| Crystal | System | Theory | Remark | Result |
|---|---|---|---|---|
| gaseous BH2(NH2) | - | PBE0-D3(BJ) | - | dipole moment 1.91 D; HOMO energy -8.71 eV; computed HOMO-LUMO gap 8.51 eV; zero-point energy 126.3 kJ/mol; standard entropy at 298 K 228 J/(mol K); harmonic wavenumber of the strongest infrared band 624 cm-1 |
| gaseous Mo(acac)2(OH)2 | acac: acetylacetonate | ωB97X-V | - | dipole moment 3.67 D |
| two-atom system of uncharged V and Xe in free space | lowest state found, positive when the dipole vector (− to +) points toward Xe | scalar-relativistic r2SCAN | - | dipole moment (1.3 Å apart) -0.60 D; dipole moment (1.4 Å apart) -1.24 D; dipole moment (1.5 Å apart) -1.26 D; dipole moment (1.6 Å apart) -1.07 D; dipole moment (1.8 Å apart) -0.48 D; dipole moment (2 Å apart) 0.33 D |
| gaseous C2H4Cl6Ge2 (SMILES [Cl][Ge]([Cl])([Cl])[CH2][CH2][Ge]([Cl])([Cl])[Cl]) | from the crystal with space group P21/c, 2 formula units per primitive cell, hypothetical packing copied from the Si analogue | rev-vdW-DF2 | - | dipole moment 0.00 D; lowest harmonic wavenumber 13 cm-1; mean Ge-Cl bond length 2.151 Å; mean Ge-C bond length 1.960 Å |
| gaseous BaMe2 | - | PBE0-D3(BJ) | - | dipole moment 6.71 D; HOMO energy -4.89 eV; computed HOMO-LUMO gap 3.57 eV; zero-point energy 167.3 kJ/mol; standard entropy at 298 K 359 J/(mol K); harmonic wavenumber of the strongest infrared band 328 cm-1 |
| gaseous [BH2(NH2)]2 | - | PBE0-D3(BJ) | - | dipole moment 0.10 D; HOMO energy -8.01 eV; computed HOMO-LUMO gap 7.76 eV; zero-point energy 273.3 kJ/mol; standard entropy at 298 K 275 J/(mol K); harmonic wavenumber of the strongest infrared band 2556 cm-1 |
| gaseous GeI4 | - | PBE0-D3(BJ) | - | dipole moment 0.00 D; HOMO energy -7.80 eV; computed HOMO-LUMO gap 4.25 eV; zero-point energy 7.8 kJ/mol; standard entropy at 298 K 414 J/(mol K); harmonic wavenumber of the strongest infrared band 268 cm-1 |
| gaseous BF3(NH2Me) | - | PBE0-D3(BJ) | - | dipole moment 6.24 D; HOMO energy -10.03 eV; computed HOMO-LUMO gap 9.28 eV; zero-point energy 214.3 kJ/mol; standard entropy at 298 K 335 J/(mol K); harmonic wavenumber of the strongest infrared band 914 cm-1 |
| gaseous Al(MeCp)Me2 | name: dimethyl(methylcyclopentadienyl)aluminium | ωB97M-V without VV10//ωB97X-D3(BJ) | - | dipole moment 1.32 D |
| two-atom system of uncharged Al and Pd in free space | lowest state found, positive when the dipole vector (− to +) points toward Pd | scalar-relativistic r2SCAN | - | dipole moment (1.1 Å apart) -1.08 D; dipole moment (1.2 Å apart) -1.32 D; dipole moment (1.3 Å apart) -1.23 D; dipole moment (1.4 Å apart) -1.03 D; dipole moment (1.5 Å apart) -0.83 D; dipole moment (1.6 Å apart) -0.64 D |
| gaseous Ti(OiPr) | name: isopropoxotitanium | ωB97M-V without VV10//ωB97X-D3(BJ) | a ground state's spin is unsure | dipole moment 0.78 D |
| gaseous GaMe2(nPr) | - | PBE0-D3(BJ) | - | dipole moment 0.20 D; HOMO energy -6.99 eV; computed HOMO-LUMO gap 6.48 eV; zero-point energy 430.8 kJ/mol; standard entropy at 298 K 431 J/(mol K); harmonic wavenumber of the strongest infrared band 776 cm-1 |
| gaseous Cu(OH) | name: hydroxocopper | ωB97M-V without VV10//ωB97X-D3(BJ) | - | dipole moment 4.15 D |
| gaseous BCl(OH) | name: chloro(hydroxo)boron | ωB97M-V without VV10//ωB97X-D3(BJ) | - | dipole moment 2.00 D |
| two-atom system of uncharged Ne and Ba in free space | lowest state found, positive when the dipole vector (− to +) points toward Ba | scalar-relativistic r2SCAN | the basis may hold a barely bound electron too tightly | dipole moment (0.35 Å apart) 0.65 D |
| gaseous AlMe2(dmae) | dmae: 2-dimethylaminoethoxo | PBE0-D3(BJ) | - | dipole moment 4.98 D; HOMO energy -6.56 eV; computed HOMO-LUMO gap 6.13 eV; zero-point energy 570.8 kJ/mol; standard entropy at 298 K 453 J/(mol K); harmonic wavenumber of the strongest infrared band 690 cm-1 |
| gaseous MgH(OEt) | name: ethoxohydridomagnesium | ωB97M-V without VV10//ωB97X-D3(BJ) | - | dipole moment 0.18 D |
| gaseous WO2(NH2)2 | - | PBE0-D3(BJ) | - | dipole moment 4.36 D; HOMO energy -7.86 eV; computed HOMO-LUMO gap 6.67 eV; zero-point energy 150.2 kJ/mol; standard entropy at 298 K 348 J/(mol K); harmonic wavenumber of the strongest infrared band 405 cm-1 |
| gaseous Si(NMe2)3 | name: tris(dimethylamido)silicon | ωB97M-V without VV10//ωB97X-D3(BJ) | - | dipole moment 0.96 D |
| two-atom system of uncharged Kr and Au in free space | lowest state found, positive when the dipole vector (− to +) points toward Au | scalar-relativistic r2SCAN | - | dipole moment (1.4 Å apart) -2.12 D; dipole moment (1.5 Å apart) -2.29 D; dipole moment (1.6 Å apart) -2.47 D; dipole moment (1.8 Å apart) -2.74 D; dipole moment (2 Å apart) -2.81 D; dipole moment (2.2 Å apart) -2.68 D |
| gaseous YMeCl2 | name: dichloro(methyl)yttrium | ωB97M-V without VV10//ωB97X-D3(BJ) | - | dipole moment 1.20 D |
| gaseous RuI4 | - | PBE0-D3(BJ) | - | dipole moment 0.00 D; HOMO energy -6.93 eV; computed HOMO-LUMO gap 2.78 eV; zero-point energy 7.3 kJ/mol; standard entropy at 298 K 418 J/(mol K); harmonic wavenumber of the strongest infrared band 270 cm-1 |
| gaseous MoCl5(SMe2) | - | PBE0-D3(BJ) | - | dipole moment 5.44 D; HOMO energy -7.29 eV; computed HOMO-LUMO gap 2.48 eV; zero-point energy 222.3 kJ/mol; standard entropy at 298 K 520 J/(mol K); harmonic wavenumber of the strongest infrared band 396 cm-1 |
| gaseous BH2(tBu) | - | PBE0-D3(BJ) | - | dipole moment 0.67 D; HOMO energy -8.11 eV; computed HOMO-LUMO gap 6.92 eV; zero-point energy 370.6 kJ/mol; standard entropy at 298 K 334 J/(mol K); harmonic wavenumber of the strongest infrared band 2638 cm-1 |
| gaseous GeMe3(OMe) | name: methoxytrimethylgermane | ωB97M-V without VV10//ωB97X-D3(BJ) | - | dipole moment 1.57 D |
| gaseous TiC12Cl2H31N3, the monomer of Ti2(C4H11N)4(NtBu)2Cl4 (C4H11N has SMILES CC(C)(C)N) | from the crystal with space group P21/c, 2 formula units per primitive cell | rev-vdW-DF2 | - | dipole moment 9.15 D |
| gaseous GeOI2 | name: diiodooxogermanium | ωB97M-V without VV10//ωB97X-D3(BJ) | - | dipole moment 3.75 D |
| gaseous Al(OMe)2 | name: dimethoxoaluminium | ωB97M-V without VV10//ωB97X-D3(BJ) | - | dipole moment 1.16 D |
| two-atom system of uncharged Y and Bi in free space | lowest state found, positive when the dipole vector (− to +) points toward Bi | scalar-relativistic r2SCAN | - | dipole moment (1.4 Å apart) -1.70 D; dipole moment (1.5 Å apart) -1.80 D; dipole moment (1.6 Å apart) -1.71 D; dipole moment (1.8 Å apart) -1.18 D; dipole moment (2 Å apart) -2.79 D; dipole moment (2.2 Å apart) -4.35 D |
| an isolated pair of neutral As and Lu atoms | lowest electronic state found, positive if the Lu end is positive | scalar-relativistic r2SCAN | - | dipole moment (0.8 Å apart) 3.84 D; dipole moment (0.9 Å apart) 3.61 D; dipole moment (1 Å apart) 0.94 D; dipole moment (1.1 Å apart) 1.28 D; dipole moment (1.2 Å apart) 1.43 D; dipole moment (1.3 Å apart) -0.14 D |
| gaseous SeOF | name: fluorooxoselenium | ωB97M-V without VV10//ωB97X-D3(BJ) | - | dipole moment 2.73 D |
| gaseous BMe2(SiCl3) | name: dimethyl(trichlorosilyl)borane | ωB97M-V without VV10//ωB97X-D3(BJ) | - | dipole moment 2.70 D |